Calculated properties

Si, Ge-vacancy pair (Ge_Si–V_Si), charge -1, spin 3/2, about C3v symmetry, nucleus: Si with 4 Si at 2.36 to 2.37 Å, 3.94 Å from the atom with the most spin, mean of 6 alike
functional: HSE06
remark: the ground state is unsure; the isotropic part lacks core polarization
isotropic ²⁹Si hyperfine coupling a: -8.62 MHz
axial ²⁹Si hyperfine coupling b (A∥ = a + 2b): -1.41 MHz